DFT results

With LDA, we obtain for In2N2NbTi3 [#156] a crystal density of 7.35 g/cm3, a signed distance to the hull of all other phases (positive above) of 17 meV/atom and a total density of states (TDOS) at E_F of 0.56 per eV per atom.
Calculations on the (101) facet of Ga2PdZr [#62] with r²SCAN yield a work function of 4.2 eV.
With r2SCAN+rVV10, we obtain for rhombohedral KNbO3 [#160] an elastic shear modulus of 45 GPa and an elastic modulus (E) of 123 GPa.
Calculations on CoCu8O32V7 [#42] with r2SCAN+U+rVV10 yield a cell volume per atom of 11 Å³ per atom.